r²SCAN+U predicts that CrPrTeO6 [P-31c] has a ρ of 5.81 g cm⁻³ and an energy relative to the most stable decomposition products of -23 meV/atom.

r2SCAN gives the (210) surface of CuCo2Ge2 [Pnma] an E_vac − EF of 4.48 eV.

r2SCAN predicts that Tl5Au6Cs3 [Immm] has an intermediate-to-maximum principal plasma frequency ratio of 0.67, a solar absorptance of a flat surface of 47 %, a visible light transmission (VLT) at 10 nm film thickness of 28 %, a negative of the ratio of the real to the imaginary part of the permittivity at 633 nm of 0.00, a R(633 nm) of 52 % and a polarization-dependent reflectance difference (633 nm) of 12 points.

r2SCAN predicts that Sc4GeS2 [Cmcm] has an E_f of -1.54 eV/atom.

r2SCAN gives Sc2ZrTe4 [C2/m] a ρ of 5.72 g cm⁻³, an energy relative to the most stable decomposition products of 27 meV/atom, an atomization energy per atom of 4.56 eV/atom and a DOS at the Fermi level of 0.22 per eV per atom.

Ziman's formula (on r²SCAN's electron-phonon coupling, with PBEsol's spin-orbit correction) gives Hf3C2S [P63/mmc] a d ln ρe-ph/dT at T = 300 K (r2SCAN, SOC-corrected where applicable) of 0.436 % per K.

r2SCAN predicts that Ca3Ni4Ga4 [I-43m] has a volume of 17.9 A^3/atom.

r2SCAN predicts that MgCd2Se3 [Imm2] has a static dielectric constant ε0 of 8.7.

r2SCAN predicts that Pr5Si4 [P41212] (remark: 4f moments left out) has a max. atomic moment of 0.25 μB, a spontaneous magnetization of 0.09 T and a magnitude of the spin polarisation P at the Fermi energy of 21 %.

r2SCAN predicts that the (107) surface of RhTa2Hf2 [I4/mmm] has an E_vac − EF of 4.23 eV.

In experiments on CuNi4La (Haucke compound, P6/mmm), the band gap is 0 eV (a metal, no gap). r2SCAN gives CuNi4La [P-6m2] a calculated band-gap energy of 0.00 eV.

r2SCAN predicts that AlPd2Y2 [Immm] has a r2SCAN resistivity of a square wire of width 8 nm at 300 K of 23.6 μΩ cm.

HSE06 predicts that NbCa5N5 [Pbcm] has a calculated minimum direct band gap of 2.60 eV.

r2SCAN predicts that Sn2Mg6La [P4/mmm] has a ρ of 3.87 g cm⁻³, an energy relative to the most stable decomposition products of 48 meV/atom, an atomization energy per atom of 2.59 eV/atom and a DOS at the Fermi level of 0.35 per eV per atom.

r2SCAN gives Pt2MoSi3 [Pmc21] an electron-phonon resistivity at 300 K of 21.8 μΩ cm.

r2SCAN gives RuZrBiO6 [P312] (remark: without scattering by spins) a r2SCAN phonon thermal conductivity in the a direction at 300 K from Boltzmann transport theory of 2.13 W/m-K, a lattice contribution to the thermal conductivity along b at 300 K (Boltzmann transport, r2SCAN meta-GGA) of 2.13 W/m-K, a lattice thermal conductivity along the c axis at 300 K (BTE, r2SCAN) of 1.95 W/m-K, a κL (avg., isotopically pure, 300 K, r2SCAN-BTE) of 2.08 W/m-K and a largest principal value of the r2SCAN BTE lattice thermal conductivity tensor at 300 K of 2.13 W/m-K.

strained cells' stresses (r²SCAN) predicts that Rb2Te3 [Pnma] has a longitudinal (P-wave) modulus fed into AMSET of 23 GPa.

r2SCAN predicts that SrZnBi2 [I4/mmm] has a G of 21 GPa and a Young's modulus of 52 GPa.

r2SCAN predicts that the (110) surface of Cd4OS3 [P-43m] has a surface energy per unit area of 0.47 J/m^2.

HSE06 predicts that ordered Ge0.4375Si0.5625 [P1] has a calculated band-gap energy of 1.07 eV.

r2SCAN gives CaYCuAs2 [P63mc] an E_f of -1.27 eV/atom.

G0W0 with the Bethe-Salpeter equation (from r²SCAN) predicts that fluorite cadmium fluoride has a lowest zero-momentum exciton energy EX (G0W0/BSE) of 6.45 eV and a calculated exciton binding energy included in the optical gap of 0.75 eV.

r²SCAN+rVV10 gives MgK4F6 [R-3c] a volume of 16.0 A^3/atom.

r2SCAN gives Hg3GeO4 [P1] a volume of 18.3 A^3/atom.

MPB, on r²SCAN with the gap of HSE06 predicts that Al2Ra4O7 [P21/c] has a shortest anomalous-dispersion wavelength λ_min of a waveguide of 626 nm.

r²SCAN+rVV10 gives the (0001) surface of BiAu2Ca3 [P-3m1] a surface energy per unit area of 0.71 J/m^2.

r2SCAN predicts that Ti5HfN6 [C2/m] has an E_f of -1.92 eV/atom.

Boltzmann equation in r²SCAN gives Be2SnGeSb4 [I-4] a coherence fraction κC/(κP + κC) at 300 K from r2SCAN BTE calculations of 0.22 %, a ratio of the largest to the smallest principal lattice thermal conductivity at 300 K calculated with r2SCAN of 1.09, a smallest principal value of the lattice thermal conductivity tensor at 300 K calculated with the r²SCAN functional of 21.34 W/m-K, a mean relative phonon linewidth at 300 K (r2SCAN) of 0.5 % and a Tr(κL)/3 at 300 K from DFT (r2SCAN) and the Boltzmann transport equation of 22.63 W/m-K.

Boltzmann equation in r²SCAN+U, with As's mass set to 31 predicts that BaCu(AsO4)F [P212121] (temperature: 300, mass of: As, mass: 31.0) has an average frequency-normalised phonon broadening at 300 K from Boltzmann transport in r2SCAN+U with a modified mass for one element of 3.99 %, a fraction of κL due to wave-like tunneling at 300 K from the r2SCAN+U Boltzmann transport equation with one element's atomic mass altered of 28.33 %, a proportion of heat-carrying phonon scattering caused by 4-phonon interactions at 300 K (Peierls-Boltzmann equation, r2SCAN with a Hubbard U correction, one element assigned a different mass) of 14.3 % and a mean free path above which phonons carry half of the heat at 300 K (Boltzmann transport equation, r²SCAN+U, altered mass for one element) of 17.4 nm.

PBEsol, from the optical spectrum predicts that Pt2Pd3 [I4/mmm] (wavelength: 633, thickness: 10) has a free-carrier plasma energy of 6.94 eV.

HSE06 gives CdCu2Cl4 [I-42m] a volume of 24.8 A^3/atom.

r2SCAN predicts that Zn4Ca3Ge4 [Immm] has a compression modulus of 66 GPa.